When the (100) Ag1 Al2 Cu1 Se4 surface in I$\bar{4}$2m, #121 (thickness t = 14.0 Å) is calculated with DFT (r2SCAN), the specific surface energy is 0.97 J/m².

We ran DFT-LDA on v$_{\mathrm{Ni}}^{×}$ (site 2 of 4) in Ni9 Sb1 Ti2 in P4/mmm, #123 (calculated in a cell of 48 atoms) and found that its average DOS within approximately ±0.4 eV of the Fermi level is 0.519 states/eV per atom.

When the (110) Mn1 Mo1 Nb1 Ta1 surface in P4mm, #99 (thickness t = 6.6 Å) is calculated with HISS, the theoretical energy gap is 0.00 eV.

When Pb$_{\mathrm{Se}}^{×}$ (site 1 of 3) in Cd2 Pb4 Se5 Te1 in P$\bar{3}$m1, #164 (36 atoms per supercell, pure elements as reference) is calculated with DFT (r2SCAN), the formation energy E$_f$ is 2.68 eV.

We ran SevenNet-l3i5 (machine-learned potential) on Al3 Ga1 In6 P10 in Pm, #6 and found that its volume per atom is 24.1 Å³/atom.

When Ca2Cu4SiGe in P-3m1 is calculated with PET-OMAD-S (machine-learned potential), the E$_{form}$ is -0.32 eV per atom.

When Ga1 Pt1 S1 in P2$_1$, #4 is calculated with r2SCAN+SOC, the theoretical lowest direct bandgap is 0.364 eV.

We ran DFT (PBEsol) on a film, in (10$\bar{1}$1) orientation, of rubidium hexachlorohafnate (t$_{film}$ ≈ 12 Å, surface ∥ parent {111}_cubic, outermost Rb → K) (remark: doubtful: the cells may differ in a second way, such as a distortion that only some of them made, so their differences needn't come from the stated change) and found that its ionization energy is 7.24 eV.